Simulation summary

single Ru adatom at an A step (with a square microfacet) of Os(0001) by r2SCAN+rVV10 (remark: this method missed its lab check on metal adatoms) -> atomic adsorption energy at the ascending step edge, relative to the free atom (negative if bound) -6.939 eV
Ge(111) surface with each topmost Ge atom bonded to one H atom, etch step (*Ge)Si(OH)3 + HCl(g) → *GeH + SiCl(OH)3(g) (HCl breaking the last Si-Ge back bond), in-plane cell area of 1.25 nm² by r2SCAN+rVV10 (remark: its k-points omit Γ, so the gap may be too wide) -> E_LUMO − E_vac of the slab (after the step, any gaseous product desorbed) -3.20 eV